At the LDA level, Hg6Si2O7 (C2/m) (-0.8% uniaxial strain along [100]) shows a calculated electronic band gap of 1.26 eV.